Simulation summary

## dicobalt boride in I4/mcm
PBEsol+DMFT results
largest persistent d-electron local moment in the paramagnet: 0.461 Bohr magnetons
maximum instantaneous local moment of a d shell: 1.494 Bohr magnetons
quasi-particle mass in units of the bare band mass: 1.781

## CaRhP in P6<sub>3</sub>/mmc, lattice parameters set to CaAuP values
PBEsol+DMFT results
largest persistent d-electron local moment in the paramagnet: 0.105 Bohr magnetons
maximum instantaneous local moment of a d shell: 1.152 Bohr magnetons
quasi-particle mass in units of the bare band mass: 1.119

## MnFeB<sub>2</sub> in Amm2
PBEsol+DMFT results
largest persistent d-electron local moment in the paramagnet: 1.468 Bohr magnetons
maximum instantaneous local moment of a d shell: 2.343 Bohr magnetons

## VSn<sub>2</sub>S<sub>5</sub>Se in P3m1
PBEsol+DMFT results
largest persistent d-electron local moment in the paramagnet: 1.102 Bohr magnetons
maximum instantaneous local moment of a d shell: 2.003 Bohr magnetons
quasi-particle mass in units of the bare band mass: 2.048

## NbWSiP in Imm2
PBEsol+DMFT results
largest persistent d-electron local moment in the paramagnet: 0.051 Bohr magnetons
maximum instantaneous local moment of a d shell: 1.716 Bohr magnetons
quasi-particle mass in units of the bare band mass: 1.036

## V2S3 in R-3c
PBEsol+DMFT results
largest persistent d-electron local moment in the paramagnet: 0.925 Bohr magnetons
maximum instantaneous local moment of a d shell: 2.027 Bohr magnetons
quasi-particle mass in units of the bare band mass: 2.291

## FeNiP in P-62m, [11-20]–[0001] shear strain: +1.8%
PBEsol+DMFT results
largest persistent d-electron local moment in the paramagnet: 1.165 Bohr magnetons
maximum instantaneous local moment of a d shell: 2.029 Bohr magnetons
quasi-particle mass in units of the bare band mass: 2.761

## Y<sub>2</sub>RuSi in P4/mmm
PBEsol+DMFT results
largest persistent d-electron local moment in the paramagnet: 0.098 Bohr magnetons
maximum instantaneous local moment of a d shell: 1.473 Bohr magnetons
quasi-particle mass in units of the bare band mass: 1.104

## Mn6InGaC2 in Fm-3m, +2% uniaxial strain along [001]
PBEsol+DMFT results
largest persistent d-electron local moment in the paramagnet: 2.821 Bohr magnetons
maximum instantaneous local moment of a d shell: 3.175 Bohr magnetons

## titanium monoselenide in P-6m2
PBEsol+DMFT results
largest persistent d-electron local moment in the paramagnet: 0.080 Bohr magnetons
maximum instantaneous local moment of a d shell: 1.614 Bohr magnetons
quasi-particle mass in units of the bare band mass: 1.289

## MAX-phase niobium gallium carbide
PBEsol+DMFT results
largest persistent d-electron local moment in the paramagnet: 0.067 Bohr magnetons
maximum instantaneous local moment of a d shell: 1.695 Bohr magnetons
quasi-particle mass in units of the bare band mass: 1.079

## ZrVW in Imma
PBEsol+DMFT results
largest persistent d-electron local moment in the paramagnet: 0.278 Bohr magnetons
maximum instantaneous local moment of a d shell: 1.887 Bohr magnetons
quasi-particle mass in units of the bare band mass: 1.157

## Ba2Co2OSe2F2 in I4/mmm
PBEsol+DMFT results
largest persistent d-electron local moment in the paramagnet: 2.847 Bohr magnetons
maximum instantaneous local moment of a d shell: 2.878 Bohr magnetons

## D019 titanium trialuminide
PBEsol+DMFT results
largest persistent d-electron local moment in the paramagnet: 0.180 Bohr magnetons
maximum instantaneous local moment of a d shell: 1.672 Bohr magnetons
quasi-particle mass in units of the bare band mass: 1.137

## Mo<sub>2</sub>Al in P-3m1
PBEsol+DMFT results
largest persistent d-electron local moment in the paramagnet: 0.085 Bohr magnetons
maximum instantaneous local moment of a d shell: 1.729 Bohr magnetons
quasi-particle mass in units of the bare band mass: 1.099

## ZnNi<sub>2</sub>Sb in Fm-3m, lattice parameters set to MgNi<sub>2</sub>Sb values
PBEsol+DMFT results
largest persistent d-electron local moment in the paramagnet: 0.029 Bohr magnetons
maximum instantaneous local moment of a d shell: 0.902 Bohr magnetons
quasi-particle mass in units of the bare band mass: 1.224

## FeCoB2 in Imm2
PBEsol+DMFT results
largest persistent d-electron local moment in the paramagnet: 0.235 Bohr magnetons
maximum instantaneous local moment of a d shell: 1.686 Bohr magnetons
quasi-particle mass in units of the bare band mass: 1.402

## RhB<sub>2</sub> in Pmmn
PBEsol+DMFT results
largest persistent d-electron local moment in the paramagnet: 0.049 Bohr magnetons
maximum instantaneous local moment of a d shell: 1.288 Bohr magnetons
quasi-particle mass in units of the bare band mass: 1.051

## LuNi<sub>4</sub>Ge in F-43m, lattice parameters set to LuNi<sub>4</sub>Sn values
PBEsol+DMFT results
largest persistent d-electron local moment in the paramagnet: 0.118 Bohr magnetons
maximum instantaneous local moment of a d shell: 1.024 Bohr magnetons
quasi-particle mass in units of the bare band mass: 1.530

## ScTi<sub>2</sub>InC in P4/mmm
PBEsol+DMFT results
largest persistent d-electron local moment in the paramagnet: 0.210 Bohr magnetons
maximum instantaneous local moment of a d shell: 1.607 Bohr magnetons
quasi-particle mass in units of the bare band mass: 1.214

## Co<sub>2</sub>NiSi<sub>3</sub>P<sub>6</sub> in C2
PBEsol+DMFT results
largest persistent d-electron local moment in the paramagnet: 0.307 Bohr magnetons
maximum instantaneous local moment of a d shell: 1.423 Bohr magnetons
quasi-particle mass in units of the bare band mass: 1.374

## RuAu in Fddd
PBEsol+DMFT results
largest persistent d-electron local moment in the paramagnet: 0.271 Bohr magnetons
maximum instantaneous local moment of a d shell: 1.610 Bohr magnetons
quasi-particle mass in units of the bare band mass: 1.296

## Fe<sub>2</sub>PdAl<sub>3</sub> in P-3m1
PBEsol+DMFT results
largest persistent d-electron local moment in the paramagnet: 0.298 Bohr magnetons
maximum instantaneous local moment of a d shell: 1.648 Bohr magnetons
quasi-particle mass in units of the bare band mass: 1.461

## HfAl<sub>2</sub>Mn<sub>3</sub> in P4/mmm
PBEsol+DMFT results
largest persistent d-electron local moment in the paramagnet: 2.835 Bohr magnetons
maximum instantaneous local moment of a d shell: 3.144 Bohr magnetons